DFT results

- CoMnS3 [P21/m]: GGA-PBEsol lattice constant a 5.833 Å, lattice constant b 3.264 Å, lattice constant c 7.787 Å, density 4.852 g/cm³, mean distance to the nearest neighbour 2.225 Å, β of the conventional cell 104.1 °
- NbMoCuAl3 [P63mc]: HSE (remark: doubtful: it includes the strain energy of another functional's geometry) formation energy -0.36 eV per atom